| Crystal | System | Functional | Remark | Result |
|---|---|---|---|---|
| the gas-phase reaction SiMe3 → SiMe2 + Me | - | ωB97M(2)//PBE0-D3(BJ) | - | bond dissociation enthalpy at 298 K 264.6 kJ/mol |
| gas-phase reaction Si(SiMe3)(OMe)3 → Si(OMe)3 + SiMe3 | - | ωB97M(2)//PBE0-D3(BJ) | - | bond dissociation enthalpy at 298 K 343.6 kJ/mol |
| gas-phase reaction ScF → Sc + F | - | r²SCAN-D4//PBE0-D3(BJ) | not checked against measurements; a ground state's spin is unsure | bond dissociation enthalpy at 298 K 632.5 kJ/mol |
| the gas-phase reaction GeMe3(OAc) → GeMe3 + OAc | - | r²SCAN-D4//PBE0-D3(BJ) | not checked against measurements | bond dissociation enthalpy at 298 K 392.8 kJ/mol |
| gas-phase reaction SiH3(SH) → SiH3 + SH | - | ωB97M(2)//PBE0-D3(BJ) | not checked against measurements | bond dissociation enthalpy at 298 K 369.5 kJ/mol |
| gas-phase reaction Ni(thd)2 → Ni(thd) + thd | thd: 2,2,6,6-tetramethyl-3,5-heptanedionato | PBE0-D3(BJ) | not checked against measurements; a ground state's spin is unsure | bond dissociation enthalpy at 298 K 380.5 kJ/mol; reaction entropy at 298 K and 1 bar 251 J/(mol K) |
| gas-phase reaction SiH3(OH) → SiH2(OH) + H | - | CCSD(T)//PBE0-D3(BJ) | - | bond dissociation enthalpy at 298 K 388.6 kJ/mol |
| gas-phase reaction P(nPr)3 → P(nPr)2 + nPr | - | r²SCAN-D4//PBE0-D3(BJ) | - | bond dissociation enthalpy at 298 K 266.9 kJ/mol |
| the gas-phase reaction Zr(OMe)4(NMe3) → Zr(OMe)4 + NMe3 | - | r²SCAN-D4//PBE0-D3(BJ) | not checked against measurements | bond dissociation enthalpy at 298 K 67.9 kJ/mol |
| gas-phase reaction Pt(EtCp)Me3 → PtMe3 + EtCp | - | ωB97M(2)//PBE0-D3(BJ) | not checked against measurements; far from the other functionals | bond dissociation enthalpy at 298 K 344.9 kJ/mol |
| the gas-phase reaction Sn(NMe2)2(OiPr)2 → Sn(NMe2)2(OiPr) + OiPr | - | CCSD(T)//PBE0-D3(BJ) | not checked against measurements | bond dissociation enthalpy at 298 K 328.8 kJ/mol |
| gas-phase reaction SiH3Me → SiH3 + Me | - | r²SCAN-D4//PBE0-D3(BJ) | - | bond dissociation enthalpy at 298 K 341.8 kJ/mol |